Simulation summary

formula & case & theory & remark & result \\
\hline
N_O near the a-Al₂O₃/a-InGaZnO₄ interface & within non-crystalline InGaZnO₄, 0.6 Å from interface no. 2 & r²SCAN & one site in one model; the glass itself may hold the carrier; the same calculation in HSE06 missed its lab check & trap energy ET − EV for the +1/0 transition, with respect to the a-InGaZnO₄ valence band 1.03 eV \\
missing O atom with N added, near the boundary of amorphous SiO₂ on amorphous InGaZnO₄ (model 2) & within non-crystalline InGaZnO₄, 1.2 Å from interface no. 1 & TASK & one site in one model; the glass itself may hold the carrier; the defect moves or rebonds away from this site; an unsure charge correction; its depth differs with its charge; the same calculation in HSE06 missed its lab check & trap energy ET − EV for the +4/0 transition, with respect to the a-InGaZnO₄ valence band 0.94 eV \\
defect complex of W_Ga and H near the interface of amorphous HfO₂ on amorphous InGaZnO₄ & within non-crystalline InGaZnO₄, 1.4 Å from interface no. 1 & HSE & one site in one model; one charge is only metastable; the glass itself may hold the carrier; includes a wider rearrangement of the stack; an unsure charge correction; not checked against measurements & trap energy ET − EV for the +4/+3 transition, with respect to the a-InGaZnO₄ valence band 3.59 eV; trap energy ET − EV for the +4/+2 transition, with respect to the a-InGaZnO₄ valence band 3.06 eV \\